First-principles data

Q: What does PBEsol on HSE06 geometries give for a strontium–germanium defect pair (Sr_Zr–Ge_Zr) in monoclinic zirconia (charge -1, spin 1/2, about C1 symmetry, nucleus: Zr with 7 O at 2.07 to 2.21 Å, 2.16 Å from the atom with the most spin) (remark: this charge is never the stable one; the sign means little, as η is near 1)?
A: The quadrupolar coupling constant of ⁹¹Zr is -23.7 MHz.